Calculations on the initial uptake of MoOCl4 after the inhibitor butylphosphonic acid (100 Pa; a layer with a one-molecule gap in each cell wherever it stays) on bare TiN(100) versus amorphous SiO2 with 4.1 OH per nm² (precursor at 10 Pa) with transition-state theory on optB88-vdW//r2SCAN+rVV10 (no better than guessing on published processes) (remark: r2SCAN+rVV10 missed its lab check on sticking probabilities; first steps on ideal surfaces, not a film's selectivity; one patch of a glass that a learned potential made; the limits are for a further step that takes 1 s or no time; the slab has a lower form; this approach missed its lab check on selectivity; uptake on SiO2 is rough; uptake on TiN(100) may be too low) yield a lower limit of log10 of the uptake rate on TiN(100) over that on SiO2 (250 °C) of -0.8, a lower limit of log10 of the uptake rate on TiN(100) over that on SiO2 (400 °C) of 0.5, a lower limit of log10 of the uptake rate on TiN(100) over that on SiO2 (550 °C) of -0.9, a upper limit of log10 of the uptake rate on TiN(100) over that on SiO2 (250 °C) of 5.5, a upper limit of log10 of the uptake rate on TiN(100) over that on SiO2 (400 °C) of 5.1 and a upper limit of log10 of the uptake rate on TiN(100) over that on SiO2 (550 °C) of 4.2.